Calculated properties

gaseous SiF4(NHMe2), name: (dimethylamine)tetrafluorosilicon
functional: G0W0@ωB97X-D3(BJ)//ωB97X-D3(BJ)
remark: not checked against measurements
binding energy of occupied level 15 counted down from the HOMO, degenerate levels counted once: 22.6 eV
binding energy of occupied level 16 counted down from the HOMO, degenerate levels counted once: 24.3 eV
binding energy of occupied level 17 counted down from the HOMO, degenerate levels counted once: 30.2 eV
binding energy of occupied level 18 counted down from the HOMO, degenerate levels counted once: 36.0 eV
binding energy of occupied level 19 counted down from the HOMO, degenerate levels counted once: 37.3 eV